Computed values

cobalt rhodium bismuth phosphide CoRh3Bi4P4 in #1, (100)-plane biaxial strain: -3% / r2SCAN / cell length a: 6.369 Å / b: 6.143 Å / lattice constant c: 6.168 Å / ρ_calc: 9.986 g/cc / mean distance to the closest neighbouring atom: 2.390 Å / smallest first-neighbour distance of phosphorus: 2.216 Å